Simulation summary

| formula | symmetry | system | method | remark | result |
|---|---|---|---|---|---|
| ZnGa2S4 | P-42m | As incorporated on the S sublattice, 1-in-16 replacement | hybrid DFT (HSE06) | - | substitution energy E_sub 2.01 eV |
| Y3Sc2Sb3 | P6_3/mcm | - | hybrid DFT (HSE06) | - | bulk modulus B0 74 GPa |
| AlBN2 (010) surface | Pc | 5.6 Å thick film | r2SCAN+rVV10 | - | electron affinity 2.15 eV |
| HfTiV2O8 | Cmmm | (010) surface, 9.9 Å film | DFT (PBEsol) | - | magnetic moment 0.17 μ_B/atom |
| KNa2Pb2Cl8 | P-1 | - | PET-MAD-S 1.6 (machine-learned potential) | - | bulk modulus B0 10 GPa |
| Ir2Ni | Pnma | - | vdW-DF3-opt2 | - | mean density of states in a window of roughly ±0.4 eV centred on EF 1.366 states/eV per atom |
| SrIn2SnO6 (11-20) surface | R-3 | 5.5 Å thick film | hybrid DFT (HSE06) | - | surface formation energy 0.95 J m⁻² |
| Ti3Al | P6_3/mmc | Mg incorporated on the Ti sublattice, 1-in-18 replacement | SevenNet-0 (machine-learned potential) | - | substitution energy E_sub 0.76 eV |
| corundum-type Ti2O3 | R-3c | V substituting for Ti, 1 in 16 | DFT (PBEsol) | - | mean density of states in a window of roughly ±0.4 eV centred on EF 0.518 states/eV per atom; spin polarisation of the electronic states near the Fermi level 5.22 %; total spin magnetic moment of the cell 1.911 μ_B; highest spin moment of any atom 1.387 μ_B |
| MgB (11-20) surface | R-3m | 4.7 Å thick film | HISS | doubtful | mean density of states in a window of roughly ±0.2 eV centred on EF 0.357 states/eV per atom |
| BaCa2P2 | P-3m1 | neutral vacant Ba site, 45 atoms per supercell | DFT (r2SCAN) | - | total spin magnetic moment of the cell 2 μ_B; highest spin moment of any atom 0.183 μ_B |
| Mn7PdN2 | P4/mmm | Cl incorporated on the N sublattice, 1-in-8 replacement | PBEsol+DMFT | - | largest local d moment surviving at long times in the paramagnet 3.933 μ_B; max. d-shell μ_inst 4.005 μ_B |